adsorbed PCl3 on alpha-cristobalite SiO2(101), 4.9 single SiOH/nm² (coverage 0.61 per nm², intact) was studied in rev-vdW-DF2//r2SCAN+rVV10 (remark: the same calculation in r2SCAN+rVV10 missed its lab check), where its adsorption energy (negative if bound) equals -0.41 eV.
Within rev-vdW-DF2, SiI4 on Ni/Si-terminated NiSi(111) (remark: this method missed its lab check; some starts fell apart, so it may be short-lived) is found to have an adsorption energy E_ads (negative = bound) of -0.81 eV and a formation energy referenced to gas-phase HI, SiH4 and H2 of -3.47 eV.
Within r2SCAN+rVV10//rev-vdW-DF2, NO adsorbed on Si-terminated NiSi2(111) (remark: the same calculation in rev-vdW-DF2 missed its lab check; the surface itself rearranges) is found to have an adsorption energy E_ads (negative = bound) of -1.42 eV and a formation energy referenced to gas-phase NH3, H2O and H2 of 3.04 eV.
acetone adsorbed on bare TiN(100) (coverage 0.86 per nm², intact) was studied in r2SCAN+rVV10 (remark: this method missed its lab check), where its adsorption energy (negative if bound) equals -1.33 eV.
Within RPA@PBEsol//r2SCAN+rVV10, SiH4 adsorbed on bare rutile SnO2(110) (coverage 0.78 per nm², intact) (remark: not checked against measurements; depends on the slab's thickness; at best metastable, as a reacted form is lower in r2SCAN+rVV10) is found to have an adsorption energy (negative if bound) of -0.46 eV.
the SOCl2 adsorption complex on Si0.5Ge0.5(100)-(2x1) at an hydrogen coverage of one atom per dimer atom (coverage 0.82 per nm², intact) was studied in RPBE-D3//r2SCAN+rVV10 (remark: not checked against measurements; one random arrangement of the alloy; at best metastable, as a reacted form is lower in r2SCAN+rVV10), where its adsorption energy (negative if bound) equals -0.33 eV.
a substrate-free MoS2 monolayer with sulfur vacancies on 1/16 of its top-face S sites and adsorbed CHF3 (coverage 0.72 per nm², intact) was studied in r2SCAN+rVV10 (remark: not checked against measurements), where its adsorption energy (negative if bound) equals -0.23 eV.
Within RPBE-D3//r2SCAN+rVV10, EtI adsorbed on amorphous Si3N4 with 4.3 NH2 and 4.3 NH per nm² (coverage 0.86 per nm², intact) (remark: not checked against measurements; one small patch, and a learned potential made the glass; the surface is metastable, as it has a lower form) is found to have an adsorption energy (negative if bound) of -0.58 eV.
Within r2SCAN+rVV10, benzotriazole adsorbed on bare Co(0001) (coverage 1.19 per nm², intact) (remark: this method missed its lab check) is found to have an adsorption energy (negative if bound) of -1.91 eV.
C2H6 adsorbate on Si(110) with a complete Si–H termination layer (coverage 0.80 per nm², intact) was studied in HSE06-D3//r2SCAN+rVV10 (remark: not checked against measurements), where its adsorption energy (negative if bound) equals -0.20 eV.
Within r2SCAN+rVV10//rev-vdW-DF2, MoF6* on Mo(110) (remark: the same calculation in rev-vdW-DF2 missed its lab check; an adsorbed state has a lower form, perhaps behind a barrier) is found to have an adsorption energy E_ads (negative = bound) of -3.37 eV and a formation energy, ΔE_form, using solid Mo, HF gas and H2 gas as references of -4.91 eV.
SiBr2 surface species on a Mo5Si3(110) slab with silicon termination was studied in rev-vdW-DF2 (remark: this method missed its lab check), where its adsorption energy E_ads (negative = bound) equals -2.64 eV and its formation energy referenced to gas-phase HBr, SiH4 and H2 equals -2.86 eV.
Within rev-vdW-DF2, Ni(iPr-amd)2 adsorbed on Al/Ni-terminated NiAl(110) precovered with 2.4 CH3 per nm² (1.64 nm² cell, iPr-amd: N,N'-diisopropylacetamidinate) (remark: this method missed its lab check on clean surfaces) is found to have an adsorption energy E_ads (negative = bound) of -1.47 eV.
benzotriazole adsorbed on Ru(0001), with a quarter layer of O in hcp hollows (2×2) (coverage 0.99 per nm², intact) was studied in vdW-DF2 (remark: not checked against measurements), where its adsorption energy (negative if bound) equals -1.08 eV.
Within rev-vdW-DF2, RuCpEt(CO)2 adsorbed on bare θ-TaN(0001), ending in Ta (coverage 1.12 per nm², intact) (remark: the same calculation in r2SCAN+rVV10 missed its lab check; the surface is metastable, as it has a lower form; at best metastable, as a reacted form is lower in r2SCAN+rVV10) is found to have an adsorption energy (negative if bound) of -5.72 eV.
TiCl4 adsorbed on hydroxylated hexagonal La2O3(0001), with 10.0 OH per nm² (coverage 0.83 per nm², intact) was studied in RPA@PBEsol//r2SCAN+rVV10 (remark: not checked against measurements; one of several forms of this termination; the surface is metastable, as it has a lower form; a bond of the surface opens), where its adsorption energy (negative if bound) equals -3.31 eV.